formula & case & functional & remark & result \\
\hline
amorphous In-Zn mixed oxide with a molar In-to-Zn ratio of 2:1 & O atom (bonded to 3 In and 1 Zn; 3.75 Å from the defect) at interstitial H (charge -1; as a hydroxyl; nearest metals Zn at 2.2 Å, In at 2.3 Å, In at 2.4 Å, In at 2.6 Å and Zn at 2.7 Å) & LAK on r2SCAN geometries & such values missed their lab check; a learned potential made the glass; it may ionize in a larger cell; metals trap two of the electrons, and in HSE06 such forms are almost never as stable as charge +1; includes a lasting rearrangement of the glass & ¹⁷O quadrupolar coupling constant C_Q 1.89 MHz \\
amorphous In-Ga oxide (In:Ga = 2:1) & O atom (bonded to 3 In and 1 Ga; 3.61 Å from the defect) at interstitial H (charge -1; as H on metal; nearest metals In at 1.7 Å, Ga at 2.6 Å, In at 2.8 Å, In at 3.0 Å and In at 3.4 Å) & LAK on r2SCAN geometries & such values missed their lab check; a learned potential made the glass; usually not the lowest form at this charge; includes a lasting rearrangement of the glass & ¹⁷O quadrupolar coupling constant C_Q 3.56 MHz \\
amorphous In-Zn mixed oxide with a molar In-to-Zn ratio of 1:5 & O atom (bonded to 2 In and 2 Zn at 1.99 to 2.19 Å), pristine structure from quench run 5 & r²SCAN & such values missed their lab check; a learned potential made the glass & ¹⁷O quadrupolar coupling constant C_Q 2.24 MHz; η (EFG) 0.11 \\
amorphous In-Zn mixed oxide with a molar In-to-Zn ratio of 5:1 & O atom (bonded to 4 In at 2.13 to 2.28 Å), pristine structure from quench run 3 & r²SCAN & such values missed their lab check; a learned potential made the glass & ¹⁷O quadrupolar coupling constant C_Q 3.58 MHz; η (EFG) 0.79 \\
amorphous In-Ga-Zn oxide (In:Ga:Zn = 2:3:1) & O atom (bonded to 1 In and 2 Ga; 3.06 Å from the defect) at an O vacancy (charge +2; the missing O was bonded to 2 Ga and 1 Zn; nearest metals Ga at 2.0 Å, Zn at 2.1 Å, Zn at 2.7 Å, Ga at 3.2 Å and Ga at 3.2 Å) & LAK on r2SCAN geometries & such values missed their lab check; a learned potential made the glass; includes a lasting rearrangement of the glass & ¹⁷O quadrupolar coupling constant C_Q -3.93 MHz \\
amorphous Ga-Zn mixed oxide with a molar Ga-to-Zn ratio of 2:1 & O atom (bonded to 1 Ga and 2 Zn; to 2 Ga and 2 Zn without the defect; 2.16 Å from the defect) at interstitial H (charge +1; as a hydroxyl; nearest metals Ga at 2.5 Å, Zn at 2.6 Å, Ga at 3.2 Å, Zn at 3.3 Å and Ga at 3.3 Å) & HSE06 on r2SCAN geometries & such values missed their lab check; a learned potential made the glass; includes a lasting rearrangement of the glass; the sign means little, as η is near 1 & ¹⁷O quadrupolar coupling constant C_Q 3.31 MHz \\
amorphous In-Ga mixed oxide with a molar In-to-Ga ratio of 1:2 & O atom (bonded to 2 In and 1 Ga; 3.34 Å from the defect) at an O vacancy (charge 0; the missing O was bonded to 2 In and 2 Ga; nearest metals Ga at 1.5 Å, In at 1.8 Å, In at 2.2 Å, Ga at 2.5 Å and Ga at 3.7 Å) & r²SCAN & such values missed their lab check; a learned potential made the glass & ¹⁷O quadrupolar coupling constant C_Q 4.82 MHz; η (EFG) 0.29 \\
amorphous In-Zn mixed oxide with a molar In-to-Zn ratio of 1:3 & O atom (bonded to 2 In and 1 Zn; 3.91 Å from the defect) at interstitial H (charge -1; as a hydroxyl; nearest metals Zn at 2.5 Å, In at 2.5 Å, Zn at 2.6 Å, In at 2.7 Å and Zn at 2.7 Å) & r²SCAN & such values missed their lab check; a learned potential made the glass; it may ionize in a larger cell; metals trap two of the electrons, and in HSE06 such forms are almost never as stable as charge +1 & ¹⁷O quadrupolar coupling constant C_Q 4.99 MHz; η (EFG) 0.28 \\